Computed values

When Cu7Ni2H6Si12CO38 (P-1) is calculated with r2SCAN+U+rVV10 (remark: the magnetic order is undecided), the net magnetic moment μ is 0.1 Bohr magnetons per atom.
We ran PBEsol on TmTe2 (thulium telluride) (P4/nmm) (remark: 4f moments left out) and found that its net magnetic moment μ is 0.0 Bohr magnetons per atom.
We ran r2SCAN+rVV10 on BiAsTeSe2 (R3m) and found that its net magnetic moment μ is 0.0 Bohr magnetons per atom.
We ran HSE06 on Tl2TiO5 (thallium titanium oxide) (Pnma) and found that its net magnetic moment μ is 0.0 Bohr magnetons per atom.
When InGa3Sb4 (indium gallium antimonide) (Pmn21) is calculated with r2SCAN+rVV10, the net magnetic moment μ is 0.0 Bohr magnetons per atom.
We ran PBEsol on intermetallic NbVCo (P4122) and found that its net magnetic moment μ is 0.0 Bohr magnetons per atom.
We ran r2SCAN+rVV10 on CuAl2SiTe6 (P2/m) and found that its net magnetic moment μ is 0.0 Bohr magnetons per atom.
When LaYIrO5 (lanthanum yttrium iridium oxide) (P21) is calculated with r2SCAN (remark: the magnetic order is undecided), the net magnetic moment μ is 0.1 Bohr magnetons per atom.
We ran r2SCAN on intermetallic Fe2Ni2Ir (Pmmn) (remark: the magnetic order is undecided) and found that its net magnetic moment μ is 1.3 Bohr magnetons per atom.
We ran r2SCAN+U+rVV10 on copper pyroarsenate (Fdd2) and found that its net magnetic moment μ is 0.0 Bohr magnetons per atom.
We ran r2SCAN on NiTiSiO5 (Pnma) and found that its net magnetic moment μ is 0.0 Bohr magnetons per atom.
When CoMnO2(BO3) (P-1) is calculated with r2SCAN+U, the net magnetic moment μ is 0.0 Bohr magnetons per atom.